| crystal | symmetry | functional | remark | result |
|---|---|---|---|---|
| AuCuF6 | R-3 | HISS | doubtful | hole mass (harmonic mean over directions) 0.467 m_e |
| tetragonal Ca3BiBrCl2 | P4/mmm, #123 | GAM | - | hole mass (harmonic mean over directions) 0.339 m_e; shear modulus (Hill average) 17.77 GPa; Young's modulus (Hill average) 43.93 GPa; elastic constant C11 59.39 GPa; elastic constant C12 10.63 GPa |
| tetragonal potassium metagallate | I-42d, #122 | PBEsol | - | hole mass (harmonic mean over directions) 2.026 m_e; shear modulus (Hill average) 28.44 GPa; Young's modulus (Hill average) 74.62 GPa; elastic constant C11 148.5 GPa; elastic constant C12 44.18 GPa |
| monoclinic Cd3Sn2ZnO6 (cadmium tin zinc oxide) | C2, #5 | PBEsol | doubtful | hole mass (harmonic mean over directions) 0.893 m_e |
| monoclinic NaTlS5 (sodium thallium sulfide) | Cm, #8 | HLE16 | doubtful | hole mass (harmonic mean over directions) 1.714 m_e |
| CdZn3S2Se2 | P3m1 | r²SCAN | - | hole mass (harmonic mean over directions) 0.363 m_e |
| monoclinic In5GaP2Sb4 | Cm, #8 | HSE06 | doubtful: the gap is so narrow that the bands may be inverted | hole mass (harmonic mean over directions) 0.060 m_e |
| monoclinic MgCd3SeTe2S | Pm, #6 | r²SCAN | - | hole mass (harmonic mean over directions) 0.334 m_e; highest zone-centre vibration of the computed cell 331.9 cm⁻¹; energy of mixing from MgCd3SeTe3 and MgCd3SeS3 in the Amm2 structure 29.32 meV/atom |